Simulation summary

formula; symmetry; method; result
PbGe4; R-3m; PET-OMAD-S (machine-learned potential); "elastic constant C11 83.65 GPa; elastic constant C12 32.26 GPa; elastic constant C13 37.62 GPa; elastic constant C33 88.81 GPa; elastic constant C44 -7.15 GPa"
ordered Ge₀.₇₅Si₀.₂₅C; #187; HSE; computed smallest direct gap 2.282 eV